We ran r2SCAN meta-GGA on an O atom (bonded to 1 In, 1 Ga and 2 Zn; 2.41 Å from the defect) at interstitial H (charge -1; as H on metal; nearest metals In at 1.9 Å, Zn at 1.9 Å, In at 2.3 Å, Ga at 3.1 Å and In at 3.3 Å) in a-InGaZnO$_{4}$ at a low density of 4.75 g/cm³ (remark: such values missed their lab check; a learned potential made the glass; usually not the lowest form at this charge; includes a lasting rearrangement of the glass) and found that its ¹⁷O C_Q is -2.54 MHz and its asymmetry parameter η of the electric field gradient tensor is 0.79.